{"compound": "cubic intermetallic Co7Pd", "space_group": "Fm-3m, No. 225", "method": "r²SCAN+SOC", "spin magnetization μ₀M [T]": 1.73}